{"formula": "FeAgBr₄", "sg": "P4̄2c", "xc": "r2SCAN+U+rVV10", "largest local moment [μ_B]": 3.88, "saturation magnetisation μ_0M_s [T]": 0.00, "magnetic energy difference ΔE = E_other − EFM (lowest-energy other order) [meV per magnetic atom]": -8}
{"formula": "TiHfScMgO₆", "sg": "R3", "xc": "DFT-r2SCAN", "remark": "the magnetic order is undecided", "largest local moment [μ_B]": 0.65, "saturation magnetisation μ_0M_s [T]": 0.10, "magnetic energy difference ΔE = E_other − EFM (lowest-energy other order) [meV per magnetic atom]": 1}